First-principles data

At the r²SCAN level, an O atom (neighbours Ga at 1.92 Å (which has 4 O), Zn at 1.98 Å (4 O), Zn at 2.04 Å (4 O), In at 2.24 Å (4 O); 3.11 Å from the defect) at an O vacancy (charge +1; the missing O was bonded to 1 In, 1 Ga and 1 Zn; nearest metals In at 2.3 Å, Zn at 2.6 Å, Zn at 2.8 Å, Ga at 2.9 Å and In at 3.1 Å) in amorphous InGaZnO4 of low density (5.24 g/cm³) (remark: a learned potential made the glass; it may ionize in a larger cell; this form is never the stable one in HSE06) shows a s-projected atomic spin population (PAW sphere) of 0.013 electrons and an on-site p spin magnetisation within the PAW radius of 0.049 electrons.